First-principles data

With DFT-r2SCAN, we obtain for a (0001)-oriented surface of HfMn2 [P6_3/mmc] (top layer 3 Mn, then Hf) a work function of 4.28 eV.
With DFT-r2SCAN, we obtain for the (21-2) surface of Nb3S5 [P1] (ending in 2 Nb (out of 5 Nb) over 5 S) a work function of 3.60 eV.
With DFT-r2SCAN, we obtain for a (1 1 1)-oriented surface of YB6 (yttrium hexaboride) [Pm-3m] (top layer 3 B, then Y) a work function of 4.17 eV. Experiment gives YB6 (Pm-3m) a work function of 2.22 eV (Richardson work function, thermionic emission).
With DFT-r2SCAN, we obtain for a (1 0 -1)-oriented surface of Ca4Ir8As7 [P2_1/m] (top layer As, then Ir, Ca, CaIr2As, As, Ir, Ir, As, CaIr2As, Ca, Ir, As and CaIr) a work function of 3.81 eV.
With DFT-r2SCAN, we obtain for a (1 1 1)-oriented surface of CaAu5 [F-43m] (top layer half a plane of Au, then Au and Ca) a work function of 4.31 eV.
Calculations on a (01-12)-oriented surface of Ba4Mn3ScO12 [R-3m] (top layer BaO, then Ba) with DFT-r2SCAN yield a work function of 4.37 eV.
Calculations on a (1 0 0)-oriented surface of L10 MnGa (top layer half a plane of Ga, then Mn) with DFT-r2SCAN yield a work function of 4.50 eV.
Calculations on a (2 1 0)-oriented surface of Sc5Ir4Si10 [P4/mbm] (top layer Si, then half a plane of Si, Si (out of ScSi), Ir (out of ScIr2), Si, Sc (out of ScSi), ScSi, half a plane of Si and Ir2Si) with DFT-r2SCAN yield a work function of 4.59 eV.
Calculations on a (0 0 1)-oriented surface of Pt6Si5 [P2_1/m] (top layer Pt, then PtSi) with DFT-r2SCAN yield a work function of 5.11 eV.
With DFT-r2SCAN, we obtain for a (1 1 0)-oriented surface of pyrochlore La2Ir2O7 (top layer LaIrO3, then 2 O) a work function of 4.15 eV.
Calculations on a (0001)-oriented surface of Y8CuAl3 [P6_3mc] (top layer Y, then 3 Y) with DFT-r2SCAN yield a work function of 2.74 eV.
With DFT-r2SCAN, we obtain for the (001) surface of CeErS3 [P21/m] (ending in S over Er) a work function of 4.18 eV.
With DFT-r2SCAN, we obtain for a (0 0 1)-oriented surface of SrCu2Ge2 [I4/mmm] (top layer half a plane of Sr, then Ge) a work function of 2.31 eV.
Calculations on the (112) surface of Pt3Sb [I4/mmm] (ending in 2 Pt over Pt) with DFT-r2SCAN yield a work function of 5.17 eV.
With DFT-r2SCAN, we obtain for a (0 1 1)-oriented surface of Ni4Sn3Sb [Pmm2] (top layer Sb, then 2 Ni) a work function of 4.71 eV.
Calculations on a (1 1 0)-oriented surface of AlV2O4 [I4_1/amd] (top layer V2O4, then Al) with DFT-r2SCAN yield a work function of 4.03 eV.
Calculations on the (101) surface of TbV4Fe8 [I4/mmm] (ending in TbV2Fe2 over Fe) with DFT-r2SCAN yield a work function of 4.05 eV.
With DFT-r2SCAN, we obtain for a (10-11)-oriented surface of Co2AuGe4 [R-3m] (top layer Ge, then Ge and Co) a work function of 4.70 eV.
With DFT-r2SCAN, we obtain for the (0001) surface of ZrOs2 [P63/mmc] (ending in Os over Zr) a work function of 3.47 eV.
Calculations on a (1 0 3)-oriented surface of MgHg4Se5 [I-4m2] (top layer Hg, then Se, Hg, Se, Hg, Se and Hg) with r2SCAN+rVV10 yield a work function of 4.30 eV.
With DFT-r2SCAN, we obtain for a (0 0 1)-oriented surface of ThMoB4 [Cmmm] (top layer ThMo, then 4 B) a work function of 3.88 eV.
With r2SCAN+rVV10, we obtain for a (0 1 0)-oriented surface of CoBi3 [P2_1/c] (top layer Bi, then 2 Bi) a work function of 3.99 eV.
Calculations on a (1 0 -1)-oriented surface of Mn3Al2Si3 [P-1] (top layer MnAl, then Si) with DFT-r2SCAN yield a work function of 4.36 eV.
Calculations on a (1 1 0)-oriented surface of MoPt2-type WPt2 (top layer WPt2, then WPt2) with DFT-r2SCAN yield a work function of 5.33 eV.
Calculations on the (001) surface of YPt2Ge2 [P4/nmm] (ending in Ge over 2 Pt) with DFT-r2SCAN yield a work function of 4.46 eV.
Calculations on a (1 2 1)-oriented surface of Li4NbO4 [I4/m] (top layer Li, then 2 O) with DFT-r2SCAN yield a work function of 1.74 eV.
With r2SCAN+rVV10, we obtain for a (0 2 1)-oriented surface of AuTaTe5 [Cmcm] (top layer Te, then Au and Te) a work function of 4.49 eV.
With DFT-r2SCAN, we obtain for a (01-12)-oriented surface of CaSc3(BO3)4 [R32] (top layer O, then O and CaScB2O2) a work function of 6.02 eV.
Calculations on the (100) surface of Mg4Ag2In5 [P2/m] (ending in half a plane of In over In and In) with DFT-r2SCAN yield a work function of 4.13 eV.
With DFT-r2SCAN, we obtain for a (0 0 1)-oriented surface of Co7Ni3 [Amm2] (top layer CoNi, then 2 Co) a work function of 4.55 eV.
Calculations on the (10-11) surface of BiSb2Te4 [R-3m] (ending in Sb over Te) with r2SCAN+rVV10 yield a work function of 4.29 eV.
Calculations on a (1 0 1)-oriented surface of SrPd2Si2 [I4/mmm] (top layer half a plane of Sr, then Pd) with DFT-r2SCAN yield a work function of 2.43 eV.